Calculated properties

compound  space group  case  method  result  measured
La3SnN2  I4/mmm  pressure: 3 GPa  DFT-r2SCAN  lattice constant a 4.846 Å; lattice constant c 12.16 Å; ρ_calc 6.552 g/cm3; ⟨d_NN⟩ 2.598 Å; minimum first-shell coordination distance d_min of Sn 3.427 Å; maximum distance from Sn to its first-shell neighbors 4.172 Å  -
K2NiF4-type Ca2GeO4  I4/mmm  +1.5% biaxial strain in the (001) plane  DFT-HSE06  lattice constant a 3.790 Å; lattice constant c 11.60 Å; ρ_calc 4.320 g/cm3; ⟨d_NN⟩ 1.986 Å; minimum first-shell coordination distance d_min of Ge 1.867 Å; maximum distance from Ge to its first-shell neighbors 1.895 Å  unstrained Ca2GeO4 (K2NiF4 type, I4/mmm): a = 3.7, c = 11.88 Å (298 K, X-ray powder diffraction), density 4.42 g/cm³ (298 K, X-ray density, X-ray powder diffraction)